Calculated properties

NaLaAuSb (F-43m)
functional: PET-OMat-S (machine-learned potential)
lowest zone-center optical phonon frequency (negative if imaginary): 50.75 cm⁻¹
isotropic average of the lattice thermal conductivity tensor at room temperature: 0.439 W m⁻¹ K⁻¹
directionally averaged lattice thermal conductivity at room temperature without isotope scattering: 0.439 W m⁻¹ K⁻¹

AgZnInS₃ (#8), on the lattice of AgCdInS3
functional: r2SCAN
lowest zone-center optical phonon frequency (negative if imaginary): 45.04 cm⁻¹

Cd₅HgTe₆ (#156)
functional: r2SCAN
lowest zone-center optical phonon frequency (negative if imaginary): 16.66 cm⁻¹
isotropic average of the lattice thermal conductivity tensor at room temperature: 2.132 W m⁻¹ K⁻¹
in-plane (⊥ c) lattice thermal conductivity at room temperature: 2.277 W m⁻¹ K⁻¹
directionally averaged lattice thermal conductivity at room temperature without isotope scattering: 2.152 W m⁻¹ K⁻¹

HgBe₃S₂Se₂ (#25)
functional: r2SCAN
lowest zone-center optical phonon frequency (negative if imaginary): 28.71 cm⁻¹
⟨ε∞⟩: 6.290
zero-frequency electronic refractive index (directional average): 2.508